With r2SCAN, we obtain for SbB3N4 (Cm, no. 8) a lattice constant a of 9.386 Å, a lattice constant b of 2.637 Å, a lattice constant c of 6.996 Å, a density of 4.395 g/cm³, a mean distance to the nearest neighbour of 1.550 Å and a β of the conventional cell of 113.4 °.
Calculations on K2AgBr7 (I4/mmm) with PET-OMat-S (machine-learned potential) yield a volume of 37.6 Å³/atom.
Calculations on C17H22B10 (P-1, no. 2) (under 1.5 GPa pressure) with HSE06+D3(BJ) yield a calculated band gap of 2.47 eV.
With CHGNet 0.3.0 (machine-learned potential), we obtain for Ge3Si (P21/m) (-1% biaxial strain in the (001) plane) (remark: without LO-TO splitting) a highest zone-center phonon of 458 cm-1.
Calculations on PF3 (Ama2, no. 40) (under 8 GPa pressure) with r²SCAN+D3(BJ) yield a calculated band gap of 5.98 eV.
Calculations on IrAl8 (I4/mmm, no. 139) (-1.5% (110) biaxial strain) with r2SCAN yield a density of states within about 0.2 eV of the Fermi level of 0.408 states/eV per atom, an energy relative to the unstrained cell of 4.939 meV/atom and a mean in-plane stress, positive in tension of -3.745 GPa.
Calculations on Cd6S2SeTe3 (Cm, no. 8) with AM05 yield a lowest optical phonon at the zone centre (negative if imaginary) of 28.94 cm⁻¹.
Calculations on Mg2Cu3SbO6 (R-3c, no. 167) with LAK (remark: doubtful: it includes the strain energy of another functional's geometry) yield a formation energy of -1.86 eV/atom.
Calculations on Nb8Cr (I4/mmm, no. 139) with r2SCAN yield a density of states within about 0.2 eV of the Fermi level of 1.347 states/eV per atom.
Calculations on Ba3Ag2Sb4 (C2/m, no. 12) (strained +1.5% in shear between [001] and [010]) with PET-MAD-S 1.6 (machine-learned potential) yield an energy relative to the unstrained cell of 0.346 meV/atom and a shear stress of 0.217 GPa.
Calculations on TlRbLi2Te2 (P4mm, no. 99) with PBEsol (remark: doubtful) yield an electron effective mass of 0.39 m_e.
With LDA, we obtain for NiZnAs (P4/nmm) (remark: doubtful: it includes the strain energy of another functional's geometry) a formation energy of -0.23 eV/atom.